Simulation summary

formula & case & method & remark & shortest Ru–X distance (X = any atom) [Å] \\
\hline
an extra Ru atom in amorphous GeSe & charge +3, mean over cells' lowest sites & r2SCAN & this method missed its lab check; a learned potential made the glass; charge or spin leaves the guest in some cells & 2.33 \\